First-principles data

r²SCAN gives CaCu2As2(100) surface (P4/nmm, no. 129) (d_slab = 8.2 Å) a mean density of states in a window of roughly ±0.2 eV centred on E_F of 0.496 states/eV per atom.

optB88-vdW predicts that a neutral H interstitial in wurtzite CdTe (P63mc) (36-atom cell, Te-rich) (remark: doubtful: it includes the strain energy of another functional's geometry) has an E_f of 1.78 eV.

r²SCAN+rVV10 predicts that Ta substituting for W in W2MoReS8 (Imm2) (1 in 4) (remark: doubtful: the average over energy may be far from the value at the Fermi level itself, and can even change the other way) has a mean density of states in a window of roughly ±0.4 eV centred on E_F of 0.286 states/eV per atom.

GGA-PBEsol predicts that VPd2Ag (P4/mmm, no. 123) has a formation energy per atom of -0.18 eV per atom.